HfZrO4 (Cmmm), interstitial Zn / r2SCAN with HSE06 band edges + a polaron self-interaction correction (remark: a lower state may be missing; the host's gap may be too narrow) / transition level ε(2+/+) measured from the VBM: 4.65 eV / transition level ε(2+/+) measured down from the CBM: 0.65 eV
O vacancy near the amorphous Al2O3/amorphous InGaZn4O7 interface, 1.3 Å into the amorphous Al2O3 from interface 2, total charge +2, reaction: H in the O vacancy + H on a nearby anion → the vacancy + H2 / r2SCAN (remark: one path at one site in one model; may include a change elsewhere in the stack; the reactants have a lower arrangement; only H's modes are counted; not checked against measurements) / zero-point energy contribution to the forward reaction barrier for hydrogen (¹H): -0.139 eV / zero-point correction to the forward migration or reaction barrier for ²H: -0.099 eV / ΔE_ZPE,rev (H): -0.057 eV / zero-point correction to the reverse barrier with deuterium: -0.040 eV / reaction ZPE change, products minus reactants, with ¹H: -0.083 eV / zero-point energy correction to the reaction energy, with deuterium: -0.058 eV